DFT results

[GGA-PBEsol] trigonal ordered Sn0.2Si0.8C (P3m1, trigonal): theoretical widest gap near the Fermi level = 0.483 eV, theoretical gap between filled and empty levels = 0.483 eV
[MACE-MPA-0 (machine-learned potential)] rhombohedral ZnSnCTe (R3m, rhombohedral): energy of formation = 0.44 eV/atom